DFT results

KNa7Ba4Mg4P8O32 in P1, metal: Na | DFT (r2SCAN) | cathodic limit vs. Na: 0.84 V | first-step Na uptake capacity: 47 mAh/g | upper limit of the electrochemical stability window vs. Na: 3.66 V | Qox (first step, Na extraction): 47 mAh/g